| compound | symmetry | experimental value | method | formation enthalpy [eV/atom] |
|---|---|---|---|---|
| lithium iron telluride LiFeTe2 | I-42d, No. 122 | - | DFT (r2SCAN) | -0.5 |
| Tl4SiS4 | Cc, No. 9 | - | r²SCAN+rVV10 | -0.6 |
| GdMnO4 | I41/a | - | DFT-PBE | -2.3 |
| Zr-Cu-Ag compound ZrCu4Ag | F-43m, No. 216 | - | DFT (r2SCAN) | -0.2 |
| sodium copper sulfide Na2Cu7S8 | R-3m, No. 166 | - | DFT (r2SCAN) | -0.5 |
| lithium vanadium fluoride LiVF3 | P-31c, No. 163 | - | r²SCAN+rVV10 | -3.1 |
| C2NCl5 | P21/m, No. 11 | - | r²SCAN+rVV10 | -0.1 |
| BeP2O6 | I212121, No. 24 | - | DFT-PBE | -2.2 |
| cesium indium bromide Cs3InBr6 | P21/c, No. 14 | - | DFT-PBE | -1.5 |
| Sm-Mg-Bi compound Sm5MgBi3 | P63/mcm, No. 193 | - | DFT (r2SCAN) | -0.7 |
| Fe-Al compound Fe7Al | Im-3m, No. 229 | - | DFT (r2SCAN) | -0.1 |
| Te3O8 | C2, No. 5 | - | r²SCAN+rVV10 | -1.0 |
| manganese fluoride MnF3 | C2/m, No. 12 | MnF3 (C2/c): formation enthalpy -1071.1 kJ/mol, or -2.7753 eV/atom (298 K) | hybrid DFT (HSE06) | -2.7 |
| SrCuSb2 | P4/nmm | - | DFT-PBE | -0.5 |
| InAuP2S6 | P-31c, No. 163 | - | r²SCAN+rVV10 | -0.3 |
| nickel fluoride Ni2F5 | C2221, No. 20 | - | r²SCAN+U | -2.0 |
| lithium strontium telluride Li2Sr2Te3 | R-3m, No. 166 | - | DFT-PBE | -1.4 |
| CdPoO3 | R-3, No. 148 | - | r²SCAN+rVV10 | -1.1 |
| KNa2CuO2 | I4mm | - | DFT (r2SCAN) | -1.2 |
| RbNaPbF6 | P312 | - | DFT (r2SCAN) | -2.6 |
| TlSbS2 | R-3m, No. 166 | - | r²SCAN+rVV10 | -0.4 |
| NaBa2IO6 | Fm-3m | - | r²SCAN+rVV10 | -2.1 |
| uranium manganese antimonide U3MnSb5 | P63/mcm, No. 193 | - | DFT-PBE | -0.3 |
| Ti4KC2O3 | P63/mmc, No. 194 | - | DFT (r2SCAN) | -2.0 |
| cesium sodium antimonide CsNa2Sb | Fm-3m, No. 225 | - | r²SCAN+rVV10 | -0.5 |
| potassium aluminum vanadium oxide K3AlV2O8 | P-3m1, No. 164 | - | DFT (r2SCAN) | -2.6 |
| manganese molybdenum oxide MnMo2O7 | Pnnm, No. 58 | - | r²SCAN+U | -2.0 |
| Ti-Co-Ga compound Ti3Co5Ga3 | P3m1, No. 156 | - | DFT-PBE | -0.5 |
| yellow-phase RbSnI3 | Pnma | - | r²SCAN+rVV10 | -1.0 |
| matlockite (PbClF) | - | formation enthalpy -534.7 kJ/mol, or -1.847 eV/atom (298 K) | DFT (r2SCAN) | -2.0 |
| hcp Ga | - | - | DFT (r2SCAN) | 0.2 |
| KNiO2 | P41212 | - | r²SCAN+U | -1.2 |